First-principles data

Task: estimate the DFT-r2SCAN result for In on Zn's site next to Na on Zn's site in wurtzite ZnO in P63mc (in its lowest form at each charge) (remark: not checked against measurements).
Answer: relaxation volume (charge 0) 11.6 Å³, slope of the formation energy with tensile biaxial strain in the (001) plane (charge 0) -148 meV/%, slope of the formation energy with tensile strain under uniaxial stress along [100] (charge 0, minimum over orientations) -40 meV/% and slope of the formation energy with tensile strain under uniaxial stress along [100] (charge 0, maximum over orientations) -38 meV/%

Task: estimate the r2SCAN+rVV10 result for one He atom in vitreous In2O3 (at one cell's lowest site, centred 2.41 Å from the nearest atom of the undisturbed glass, closest contact He to O 2.50 Å, at rest) (remark: a learned potential made the glass).
Answer: harmonic wavenumber of the guest with the glass held still (highest mode) 350 cm-1, harmonic wavenumber of the guest with the glass held still (2nd highest mode) 250 cm-1 and harmonic wavenumber of the guest with the glass held still (3rd highest mode) 110 cm-1

Q: What does DFT-r2SCAN give for cleavage through a sheet of Al on Ti sites in the (100) plane of TiN in Fm-3m (2.79 Al per nm² or 1 per 4 primitive cells of the plane, neutral cell, cut between atomic planes 2.12 Å apart, with Ti and N outermost on both sides, with Al on the relaxed surface after cleaving)?
A: The work function (of the face with Al) is 2.81 eV.

Q: What does HISS give for the Mo(i) defect in α-aluminium oxide (net spin 1 μB at charge +5 and 2 μB at charge +4) (remark: the same atoms are lower as another defect; an unsure charge correction; such barriers missed their lab check, and real ones can be far lower)?
A: The classical capture barrier from the configuration-coordinate curves (hole capture at charge +4) is 0.02 eV and the Marcus capture barrier (hole capture at charge +4) is 0.02 eV.

Task: estimate the r2SCAN on HSE06 geometries result for La on Zr's site next to Si on Zr's site in monoclinic ZrO2 in P21/c (charge 0, spin 1/2, about C1 symmetry, nucleus: O with 1 O at 2.13 Å and 3 Zr at 2.19 to 2.27 Å, with the most spin) (remark: a lower, rearranged state exists).
Answer: quadrupole coupling eQVzz/h of ¹⁷O -10.7 MHz and net spin on the atom (in its Voronoi cell) 0.667 electrons

Q: What does RPBE at r2SCAN's lattice give for Be on In's site next to P on In's site in zinc-blende InP in F-43m (charge +1, Cs symmetry, local vibrational mode: the 3rd highest of 14 found about its light atoms) (remark: further local modes may be missing; the cell may be too small)?
A: The harmonic wavenumber (64-site cell, one k-point) is 385 cm-1.

Q: What does DFT-r2SCAN give for Ti on Al's site next to Y on Al's site in wurtzite AlN in P63mc (in its lowest form at each charge) (remark: not checked against measurements)?
A: The lowest principal value of the elastic dipole (positive if it expands the crystal) (charge +1, Fermi level at the valence band top) is 19.5 eV, the middle principal value of the elastic dipole (positive if it expands the crystal) (charge +1, Fermi level at the valence band top) is 19.7 eV and the highest principal value of the elastic dipole (positive if it expands the crystal) (charge +1, Fermi level at the valence band top) is 21.1 eV.

Q: What does HSE06 on r2SCAN geometries give for an O atom (bonded to 2 Ga and 1 Zn; 3.16 Å from the defect) at an O vacancy (charge 0; the missing O was bonded to 2 Ga and 1 Zn; nearest metals Zn at 1.5 Å, Ga at 1.8 Å, Ga at 2.1 Å, Zn at 3.1 Å and Zn at 3.3 Å) in amorphous indium gallium zinc oxide with an atomic ratio of In:Ga:Zn = 1:1:2 (remark: such values missed their lab check; a learned potential made the glass; includes a lasting rearrangement of the glass)?
A: The quadrupole coupling C_Q of ¹⁷O is 4.92 MHz.

Task: estimate the DFT-r2SCAN result for an In atom (neighbours O at 2.08, 2.19, 2.22, 2.23, 2.25 and 2.61 Å; nearest metal Ga at 3.09 Å; 3.42 Å from the defect) at an O vacancy with one H 2.7 Å away (charge 0; as H on metal; the missing O was bonded to 2 In and 2 Ga; the metals nearest to the vacant site are In at 1.9 Å, Ga at 2.1 Å, In at 2.2 Å, Ga at 2.5 Å and Ga at 3.6 Å) in a-In-Ga-O (cation ratio In:Ga = 2:1) (remark: a learned potential made the glass; this form is never the stable one in HSE06).
Answer: net s spin on the atom (in its PAW sphere) 0.002 electrons, net p spin on the atom (in its PAW sphere) 0.002 electrons and net d spin on the atom (in its PAW sphere) 0.000 electrons

Task: estimate the r2SCAN molecular dynamics result for the recoil ejection of HfCl from the surface of amorphous HfO2 with 6.7 OH per nm², then modified (added HCl: 0.8 per nm²) (kick along the outward normal to the group HfCl as a whole, which has 6 Hf-O bonds to the surface and whose Hf lies 3.26 Å below the highest atom, 1.19 nm² cell at 0 K, one trajectory after a recoil of 20.41 eV) (remark: may be off, as the trajectory didn't conserve energy well; a learned potential made the glass).
Answer: gain in potential energy (at 125.8 fs) 12.11 eV, gain in potential energy (at 154.3 fs) 11.88 eV, gain in potential energy (at 182.8 fs) 12.73 eV, gain in potential energy (at 212.8 fs) 13.66 eV, gain in potential energy (at 245.8 fs) 14.41 eV and gain in potential energy (at 283.3 fs) 15.36 eV

Q: What does rev-vdW-DF2 give for the dissociation of adsorbed NH3 into adsorbed NH2 and H on Ir(211) at an EtCp precoverage of 1.6 nm⁻² (1.82 nm² cell) (remark: this method missed its lab check on clean surfaces' barriers; the clean surface's cell may differ in width)?
A: The energy of the transition state less that on the clean surface, both relative to the gas is 0.30 eV.

Q: What does TASK on r2SCAN geometries give for B-doped GaN (P63mc, 6.25% of Ga sites substituted, 2.7×10²¹ cm⁻³) (periodic array of neutral dopants, at the undoped r2SCAN lattice, no spin-orbit coupling) (remark: not checked against measurements)?
A: The band velocity relative to the undoped band's (corrected for the array's band folding, conduction band, at the level that one electron per dopant would reach) is 0.90, the spectral weight kept by the unfolded band (conduction band, at the level that one electron per dopant would reach) is 80 %, the share of the band on B (conduction band, at the level that one electron per dopant would reach) is 4.2 % and the share of the band on the replaced atom before doping (conduction band, at the level that one electron per dopant would reach) is 2.3 %.

Task: estimate the DD-r2SCAN result for B(Si)-Zr(Si) in α-quartz silicon dioxide (in its lowest form at each charge) (remark: the supercell may bias an open shell's anisotropy; not checked against measurements).
Answer: lowest principal value of the elastic dipole (positive if it expands the crystal) (charge 0) -7.9 eV, middle principal value of the elastic dipole (positive if it expands the crystal) (charge 0) 2.3 eV and highest principal value of the elastic dipole (positive if it expands the crystal) (charge 0) 8.2 eV

Task: estimate the r2SCAN+rVV10//rev-vdW-DF2 result for the reaction Al(Me-amd)Cl* → Al(Me-amd)* + Cl* on Al-terminated Ni2Al3(10-11) (Me-amd: N,N'-dimethylacetamidinate) (remark: the same calculation in rev-vdW-DF2 missed its lab check).
Answer: activation barrier from the adsorbed reactant 0.93 eV

Task: estimate the PBEsol on HSE06 geometries result for Y(Hf)-H(i) in hafnium zirconate in Pc (polar orthorhombic phase, Hf and Zr in alternate (001) planes, charge -1, spin 1/2, about C1 symmetry, nucleus: H with 1 O at 1.02 Å, 1 Y at 2.41 Å, 1 Hf at 2.42 Å and 1 Zr at 2.57 Å, part of the defect, 2.57 Å from the atom with the most spin) (remark: this charge is never the stable one).
Answer: isotropic ¹H hyperfine coupling a 38.3 MHz, axial ¹H hyperfine coupling b (A∥ = a + 2b) 16.0 MHz and net spin on the atom (in its Voronoi cell) 0.205 electrons

Task: estimate the r2SCAN+rVV10//rev-vdW-DF2 result for SiH3Cl adsorbed on Si-terminated NbSi2(10-12) precovered with 3.9 N(CH3)2 per nm² (1.53 nm² cell) (remark: the same calculation in rev-vdW-DF2 missed its lab check on clean surfaces; an adsorbed state may be short-lived; it binds differently on the clean surface).
Answer: change in adsorption energy from the clean surface (positive if weaker) 0.69 eV

Q: What does DFT-r2SCAN give for an In atom (with a share of the trapped electrons; neighbours O at 2.10, 2.19 and 2.26 Å; nearest metal In at 3.26 Å; 1.86 Å from the defect) at an O vacancy (charge 0; the missing O was bonded to 4 In; nearest metals In at 1.9 Å, In at 2.3 Å, In at 2.5 Å, In at 2.7 Å and Zn at 3.1 Å) in a-In-Zn-O (cation ratio In:Zn = 5:1) (remark: not checked against measurements; a learned potential made the glass; it may ionize in a larger cell; with the core hole its sign may differ)?
A: The initial-state In 1s binding-energy shift (relative to its element's mean in the defect-free film) is 0.35 eV and the initial-state In 1s binding-energy shift (relative to the same atom without the defect) is 0.00 eV.

Task: estimate the HSE06 ΔSCF result for a Hf atom (bonded to 7 O at 1.98 to 2.68 Å and 1 H at 2.04 Å; bonded to the added H; 0.8 Å into the orthorhombic Hf0.5Zr0.5O2 from the interface) at an O vacancy with added H (charge +1; 0.8 Å into the orthorhombic Hf0.5Zr0.5O2 from the interface) in a stack of (100)-oriented orthorhombic Hf0.5Zr0.5O2 on amorphous SiO2 (remark: atoms' shifts narrowly missed their lab check; one small model of the interface; the alloy is an ordered stand-in; the frozen core made Hf's shifts 21% too large in test molecules).
Answer: core-level Hf 4f binding-energy shift (relative to the mean line inside the orthorhombic Hf0.5Zr0.5O2 without the defect) 0.71 eV

Q: What does binary-encounter-Bethe (BEB) theory on G0W0 levels//ωB97X-D3(BJ) give for gaseous ReH2 (name: rhenium dihydride) (remark: not checked against measurements; a ground state's spin is unsure)?
A: The electron-impact ionization rate coefficient (Maxwellian electrons, kT = 2 eV) is 3.8e-16 m³/s, the electron-impact ionization rate coefficient (Maxwellian electrons, kT = 3 eV) is 2.7e-15 m³/s, the electron-impact ionization rate coefficient (Maxwellian electrons, kT = 5 eV) is 1.5e-14 m³/s and the electron-impact ionization rate coefficient (Maxwellian electrons, kT = 10 eV) is 6.5e-14 m³/s.

Q: What does DFT-HSE06 give for C_O with added H near the a-HfO2/a-In2O3 interface (6.4 Å into the amorphous In2O3 from interface 1) (remark: one site in one model; shallow levels aren't counted; includes a wider rearrangement of the stack)?
A: The stable charge across the gap of amorphous In2O3 is 7 e.

Task: estimate the PBEsol on r2SCAN geometries result for Pd substituting for Pt at the unstable stacking fault for 1/6[11-2] slip on (111) in platinum in Fm-3m (remark: not checked against measurements).
Answer: segregation energy (on the site nearest the fault plane, negative if bound) -0.003 eV and segregation energy (on the lowest site near the fault, negative if bound) -0.011 eV

Q: What does r2SCAN+rVV10 give for a free-standing (001) film of 6 cation layers cut from antipolar orthorhombic (Pbca) Hf0.5Zr0.5O2 (indexed on a 10.0 × 5.2 × 5.1 Å cell, Hf and Zr in alternate planes, bare, doped with 1 Ge for Hf per 53 Å² cell, dopants in the middle layers) (remark: not checked against measurements; the k-mesh can miss a band edge)?
A: The ionisation energy (face with the higher vacuum level) is 7.14 eV, the ionisation energy (face with the lower vacuum level) is 7.03 eV, the electron affinity (face with the higher vacuum level) is 3.20 eV, the electron affinity (face with the lower vacuum level) is 3.09 eV and the calculated band gap (counting any surface states) is 3.94 eV.

Task: estimate the HSE06-D3(BJ)//r2SCAN+rVV10 with a CCSD(T) cluster correction result for the etch step Br2(g) → 2 Br (near the surface, with no covalent bond to it), with none of the surface's bonds parted (the first reaction of Br2 near the Si-Si back bond of (*Si)3SiCl) on mono-Cl-terminated Si(111), one Cl per top-layer Si (1.15 nm² cell) (remark: not checked against measurements).
Answer: adsorption energy before reaction (negative if bound) -0.24 eV

Q: What does DFT-HSE06 give for In(Ga)-Mn(Ga) in gallium(III) nitride (charge 0, spin 2, about Cs symmetry, nucleus: N with 3 Ga at 1.94 Å and 1 Mn at 2.03 Å, 2.03 Å from the atom with the most spin)?
A: The principal ¹⁴N hyperfine value (smallest in size) is 2.31 MHz, the principal ¹⁴N hyperfine value (middle in size) is 3.40 MHz, the principal ¹⁴N hyperfine value (largest in size) is 4.95 MHz and the core-polarization part of the isotropic ¹⁴N hyperfine coupling is -0.51 MHz.

Task: estimate the rev-vdW-DF2 result for the band of the antisymmetric Si-C stretch of CH3 bonded to Mo and Si (one mode per cell) at the reacting site before the step Cl* + SiMe3* → SiMe3Cl (earlier: SiMe3Cl dissociates at its bond to Cl) on bare Mo(110) (1.1 nm² cell).
Answer: mean length of the stretching bonds 1.927 Å

Task: estimate the DFT-r2SCAN result for a Ga atom (bonded to 4 O; 3.05 Å from the defect) at an O vacancy (charge +2; the missing O was bonded to 1 In, 1 Ga and 1 Zn; nearest metals Ga at 2.0 Å, Zn at 2.3 Å, In at 2.8 Å, Ga at 3.1 Å and Zn at 3.1 Å) in amorphous indium gallium zinc oxide with an atomic ratio of In:Ga:Zn = 1:4:1 (remark: not checked against measurements; a learned potential made the glass; includes a lasting rearrangement of the glass; without the cell's charged background, about 0.2 eV higher per unit of positive charge; with the core hole its sign may differ).
Answer: initial-state Ga 1s binding-energy shift (relative to its element's mean in the defect-free film) 0.12 eV and initial-state Ga 1s binding-energy shift (relative to the same atom without the defect) 0.21 eV

Task: estimate the DFT (LDA) result for Nd-doped polar orthorhombic HfO2 (Pca2₁) with Nd on 6.25% of cation sites and charge-compensating vacancies on 1.56% of O sites ((111) film at +2% biaxial strain, one quasi-random Hf30Nd2O63 cell, uniform polarization reversal through the tetragonal structure) (remark: not checked against measurements; the tetragonal structure is no minimum here, so the path may pass by others).
Answer: switching barrier 54.3 meV per formula unit, energy of the reversed state relative to the start, with the dopants left in place 25.6 meV per formula unit and spontaneous polarization (half the charge switched along c) 46.5 μC/cm²

Q: What does r2SCAN with semicore states give for an In atom (bonded to 5 O at 2.02 to 2.36 Å) in amorphous In-Ga-Zn oxide (In:Ga:Zn = 10:1:1) (defect-free, quenched sample 7) (remark: such values missed their lab check, which had only other elements; a learned potential made the glass)?
A: The quadrupole coupling C_Q of ¹¹⁵In is 333 MHz.

Q: What does HSE06-D3(BJ)//r2SCAN+rVV10 give for the etch step (*Si)3CF + HF(g) → (*Si)2CHF + *SiF (HF breaking the C-Si back bond) on F-terminated 4H-SiC(000-1) (one F per surface C atom) (0.98 nm² cell) (remark: on the hexagonally stacked one of this polytype's two terraces; other bonds change too)?
A: The calculated gap of the thin slab with its surface states (at the transition state) is 2.97 eV.

Task: estimate the CCSD(T)//ωB97X-D3(BJ) result for the gas-phase ligand exchange CuI + SiH2Cl2 → CuH + SiHCl2I (remark: not checked against measurements).
Answer: reaction enthalpy at 298 K 87.5 kJ/mol

Task: estimate the r2SCAN ΔSCF on r2SCAN+rVV10 geometries result for a C atom (bonded to 3 H and Si; one of 3 alike) of intact adsorbed SiMe3Cl on clean Ta(110) surface (coverage 0.81 per nm²) (remark: not checked against measurements; at best metastable, as a reacted form is lower; the hole is probably overscreened in this small cell; a charge-transfer final state, so the main line may lie higher).
Answer: core-level C 1s binding-energy shift (relative to C bonded to 3 H and Si in gaseous SiMe3Cl, after adding the adsorbate-free surface's work function) -0.17 eV and final-state (screening) part of the C 1s shift (relative to C bonded to 3 H and Si in gaseous SiMe3Cl, after adding the adsorbate-free surface's work function) -1.91 eV

Task: estimate the r2SCAN+rVV10 result for an O atom (in C2F3O2; bonded to C; accepting an H bond from O) of the adsorbed product of the step OH* + CF3COOH → O2CCF3* + H2O on hydroxylated rutile SnO2(110) with 4.7 terminal and 4.7 bridging OH per nm² (coverage 0.78 per nm²) (remark: the product may have lower forms).
Answer: bond length O-C 1.22 Å, hydrogen-bond length from H to its acceptor (accepted from O) 1.53 Å and height above the adsorbate-free surface's top heavy atom 1.2 Å